{"formula": "tin oxide (SnO₂)", "sg": "P2₁3", "xc": "LDA", "remark": "doubtful", "avg. NN distance r_NN [Å]": 1.908, "average distance from the Sn site to its 4 nearest neighbors [Å]": 1.920}
{"formula": "yttrium iron sulfide (YFeS₃)", "sg": "Pm3̄m", "case": "using the LaFeS₃ cell parameters", "xc": "PBEsol", "avg. NN distance r_NN [Å]": 2.439, "average distance from the Y site to its 12 nearest neighbors [Å]": 3.186}
{"formula": "Pb₂GeSiO₈", "sg": "P3m1", "case": "using the Sn₂GeSiO₈ cell parameters", "xc": "PBEsol", "avg. NN distance r_NN [Å]": 1.767, "average distance from the Pb site to its 4 nearest neighbors [Å]": 1.959}
{"formula": "Ta₂W₂Mo intermetallic", "sg": "I4mm", "case": "+3% biaxial strain in (001), no Poisson relaxation", "xc": "PBE", "avg. NN distance r_NN [Å]": 2.825, "minimum first-shell distance around Ta [Å]": 2.844, "distance from tantalum to the furthest atom in its first coordination sphere [Å]": 3.319}
{"formula": "titanium vanadium oxide (TiVO₄)", "sg": "Pmmm", "case": "-1.5% biaxial strain in (001), no Poisson relaxation", "xc": "PBE", "avg. NN distance r_NN [Å]": 1.923, "minimum first-shell distance around Ti [Å]": 1.913, "distance from titanium to the furthest atom in its first coordination sphere [Å]": 2.000}
{"formula": "TaWS₂Se₂", "sg": "P6̄m2", "case": "+3% biaxial strain in (0001), no Poisson relaxation", "xc": "r²SCAN+D3(BJ)", "avg. NN distance r_NN [Å]": 2.522, "minimum first-shell distance around W [Å]": 2.554, "distance from tungsten to the furthest atom in its first coordination sphere [Å]": 2.554}
{"formula": "HgGeAsBi", "sg": "R3m", "case": "using the HgGeSbBi cell parameters", "xc": "PBE", "avg. NN distance r_NN [Å]": 2.750, "average distance from the As site to its 4 nearest neighbors [Å]": 2.740}
{"formula": "sodium nickel oxide (NaNiO₂)", "sg": "P2₁/c", "case": "+3% biaxial strain in (001), no Poisson relaxation", "xc": "PBEsol", "avg. NN distance r_NN [Å]": 2.014, "minimum first-shell distance around Na [Å]": 2.315, "distance from sodium to the furthest atom in its first coordination sphere [Å]": 2.519}
{"formula": "rock-salt YbTe", "case": "using the EuTe cell parameters", "xc": "PBEsol", "avg. NN distance r_NN [Å]": 3.186, "average distance from the Yb site to its 6 nearest neighbors [Å]": 3.186}
{"formula": "PdCu2O4", "sg": "I41/a", "case": "on the lattice of NiCu2O4", "xc": "PBEsol", "avg. NN distance r_NN [Å]": 1.850, "average distance from the Pd site to its 4 nearest neighbors [Å]": 1.964}
{"formula": "barium strontium niobium oxide (Ba₃SrNb₂O₉)", "sg": "P3̄m1", "case": "+2.25% shear, axes [11̄00] and [112̄0]", "xc": "PBE", "avg. NN distance r_NN [Å]": 2.173, "minimum first-shell distance around Ba [Å]": 2.788, "distance from barium to the furthest atom in its first coordination sphere [Å]": 3.032}
{"formula": "lead zirconium titanium oxide (Pb₂ZrTiO₆)", "sg": "P4/mmm", "case": "using the Ba₂ZrTiO₆ cell parameters", "xc": "PBEsol", "avg. NN distance r_NN [Å]": 2.172, "average distance from the Pb site to its 12 nearest neighbors [Å]": 2.883}
{"formula": "Co₃Pd intermetallic", "sg": "C2/m", "case": "+1.5% biaxial strain in (001), no Poisson relaxation", "xc": "PBEsol", "avg. NN distance r_NN [Å]": 2.454, "minimum first-shell distance around Co [Å]": 2.409, "distance from cobalt to the furthest atom in its first coordination sphere [Å]": 2.768}
{"formula": "Ca2CdSb", "sg": "Amm2", "case": "on the lattice of Ca2GaSb", "xc": "PBEsol", "avg. NN distance r_NN [Å]": 2.982, "average distance from the Cd site to its 9 nearest neighbors [Å]": 3.141}
{"formula": "MnCd2Al", "sg": "Fm-3m", "xc": "PBEsol", "remark": "doubtful", "avg. NN distance r_NN [Å]": 2.824, "a [Å]": 6.521, "average distance from the Cd site to its 8 nearest neighbors [Å]": 2.824}
{"formula": "WRuIr2O8", "sg": "Cmmm", "case": "-3% biaxial strain in the (100) plane, other dimensions held", "xc": "PBE", "avg. NN distance r_NN [Å]": 1.931, "minimum first-shell distance around Ir [Å]": 1.944, "distance from iridium to the furthest atom in its first coordination sphere [Å]": 2.003}